DFT results

Task: estimate the G₀W₀@r2SCAN result for GeSiO4 (P3121).
Answer: electrons' onset of fast impact ionisation by G0W0 15.3 eV, holes' onset of fast impact ionisation by G0W0 17.9 eV, lifetime of electrons 15 eV above the conduction bottom by G0W0 10.7 fs and calculated band gap by G0W0, as the ionisation rates use it 8.11 eV

Q: What does r2SCAN+rVV10 give for Hf₂TaTe₂ (I4/mmm)?
A: The volume is 23.8 Å³/atom.

Q: What does r2SCAN meta-GGA give for C₉F₆NaSc₇Ta₄W (P1)?
A: The elongation of the equilibrium shape is 1.01, the flatness of the equilibrium shape is 3.95, the share of the equilibrium shape on its main form of face is 62 %, the mean surface energy of the equilibrium shape is 0.70 J/m², the formation energy of a 5 nm particle is -1.680 eV per atom and the sphericity of the equilibrium shape is 0.64.

Task: estimate the r2SCAN meta-GGA result for BiKO₅S (P1̄).
Answer: magnetic moment 0.00 μB/atom

Q: What does r2SCAN+rVV10 give for CuF₇Hf (P2₁)?
A: The shear modulus is 60 GPa and the Young's modulus is 139 GPa.

Q: What does DFT (PBEsol) give for Na₇O₆P (Cc)?
A: The bulk modulus is 44 GPa.

Q: What does r2SCAN meta-GGA give for HgLi₂O₄Si (I4̄2m)?
A: The density is 5.74 g/cm³, the energy above competing phases is 22 meV/atom and the cohesive energy is 4.59 eV/atom.

Task: estimate the r2SCAN meta-GGA result for a (001) slab of AlSi₃Ti₂ (Amm2) (slab: large).
Answer: adsorption energy of H by r2SCAN 0.23 eV

Q: What does r2SCAN meta-GGA give for silver fluoride (P6₃/mmc)?
A: The magnetic moment is 0.00 μB/atom.

Task: estimate the optB86b-vdW result for B₃Cl₃S₃ (P6₃/m).
Answer: volume 24.4 Å³/atom

Q: What does r2SCAN meta-GGA give for CaBeBCN (P4/mbm)?
A: The density is 2.71 g/cm³, the energy above competing phases is 14 meV/atom and the cohesive energy is 5.73 eV/atom.

Q: What does r2SCAN meta-GGA give for Si₄Zr₅ (P4₁2₁2)?
A: The bulk modulus is 140 GPa.

Task: estimate the r2SCAN+rVV10 result for O₄RaZn₃ (P2/c).
Answer: magnetic moment 0.00 μB/atom

Task: estimate the r2SCAN+rVV10 result for a (001) slab of InMgS₄Sc (P2/c).
Answer: surface energy 0.73 J/m2

Task: estimate the r2SCAN meta-GGA result for Au₂O₄Sr (I4₁/a).
Answer: formation energy -1.25 eV/atom

Q: What does r2SCAN meta-GGA give for Co₄Fe₃Mn (Im3̄m)?
A: The largest atomic moment is 3.30 μB, the magnetisation is 2.39 T, the size of the spin polarisation at Fermi level is 63 % and the lead of parallel spins over the best other order is 198 meV per magnetic atom.